Crystal & Symmetry & System & Theory & Remark & Result \\
\hline
cubic intermetallic RhAg7 & #225 & neutral antisite silver on the rhodium sublattice, 32-atom simulation cell & PBEsol & - & electronic density of states near the Fermi level (within about 0.4 eV) 0.365 states/eV per atom \\
orthorhombic Ge2Si3C3 & #38 & neutral carbon monovacancy (site 1 of 2), 32-atom simulation cell & PBEsol & - & electronic density of states near the Fermi level (within about 0.4 eV) 0.112 states/eV per atom \\
C15 NbCo2 & Fd-3m & Sb substituting for Nb, 1 in 8 & TM & - & electronic density of states near the Fermi level (within about 0.4 eV) 1.446 states/eV per atom \\
trigonal tantalum disilicide (TaSi2) & #151 & - & LDA & - & electronic density of states near the Fermi level (within about 0.4 eV) 0.302 states/eV per atom \\
Y2Au4ZnGa3 & P-4m2 & neutral Au vacancy (site 3 of 3), 30-atom cell & r2SCAN & - & electronic density of states near the Fermi level (within about 0.4 eV) 0.483 states/eV per atom \\
tetragonal intermetallic SrMg6Al2 & #123 & - & HSE06 & - & electronic density of states near the Fermi level (within about 0.4 eV) 0.381 states/eV per atom \\
rhombohedral intermetallic Ag9PdCu6 & #160 & middle one of the dopant pairs & r2SCAN & doubtful & electronic density of states near the Fermi level (within about 0.4 eV) 0.249 states/eV per atom \\
LaNiO3 & R-3c & - & HISS & - & electronic density of states near the Fermi level (within about 0.4 eV) 0.084 states/eV per atom; spin polarisation near the Fermi level 100 %; maximum site-projected spin moment 1.270 μB \\
InGa2 & Fd-3m & Sn substituting for Ga, 1 in 16 & r2SCAN & doubtful & electronic density of states near the Fermi level (within about 0.4 eV) 0.417 states/eV per atom \\
tetragonal intermetallic Sr2Ag4In3Al & #115 & neutral silver self-interstitial, 30-atom simulation cell & r2SCAN & - & electronic density of states near the Fermi level (within about 0.4 eV) 0.443 states/eV per atom \\
trigonal PtSnS3Te & #156 & nitrogen dopant on a sulfur site (site 2 of 3), 1/12 substitution & revTPSS & - & electronic density of states near the Fermi level (within about 0.4 eV) 0.345 states/eV per atom \\
orthorhombic intermetallic Rh3Cu3Ag & #63 & - & r2SCAN & - & electronic density of states near the Fermi level (within about 0.4 eV) 0.927 states/eV per atom; enthalpy of mixing ΔH_mix from the I4/mmm end members Rh3Cu4 and Rh3Ag4 34.32 meV per atom \\
NiAs-type scandium monotelluride & #194 & tungsten dopant on a scandium site, W doping level: 12.5% & rev-vdW-DF2 & - & electronic density of states near the Fermi level (within about 0.4 eV) 0.726 states/eV per atom \\
NbCo2Te3 & P21/m & - & r2SCAN+rVV10 & - & electronic density of states near the Fermi level (within about 0.4 eV) 0.453 states/eV per atom; maximum site-projected spin moment 1.631 μB \\
tetragonal Ni4La2GeSb3 & #115 & bismuth dopant on an antimony site (4-fold site), 1/12 substitution & HSE06 & - & electronic density of states near the Fermi level (within about 0.4 eV) 0.393 states/eV per atom \\
Mg2Ni3In & P63/mmc & neutral In vacancy, 36-atom cell & r2SCAN & - & electronic density of states near the Fermi level (within about 0.4 eV) 0.753 states/eV per atom \\